Formula, System, Functional, Remark, Result
SiH3(ads) on Ru(10-15) with an initial acetylacetonate coverage of 1.8 per nm², "1.69 nm² cell, acac: acetylacetonate", rev-vdW-DF2, this method missed its lab check on clean surfaces, formation energy w.r.t. SiH4(g) + H2(g) -2.83 eV
CH2CH2OH adsorbate on Rh(111) with a preadsorbed Me-amd density of 2.5 nm⁻², "1.57 nm² cell, Me-amd: N,N'-dimethylacetamidinate", r2SCAN+rVV10//rev-vdW-DF2, the same calculation in rev-vdW-DF2 missed its lab check on clean surfaces; the slab's lower magnetic state isn't used, formation energy w.r.t. CH4(g) + H2O(g) + H2(g) 1.48 eV